First-principles data

r2SCAN+D3(BJ) run on B3N2P [C222, orthorhombic], neutral V_N (site 1 of 3), supercell of 72 atoms finished: net spin magnetic moment per cell = 1 μ_B, max. atomic spin moment ms = 0.075 μ_B
SOGGA run on KAgRuF6 [P312, trigonal], neutral H_i, supercell of 27 atoms finished: net spin magnetic moment per cell = 4.998 μ_B, max. atomic spin moment ms = 1.453 μ_B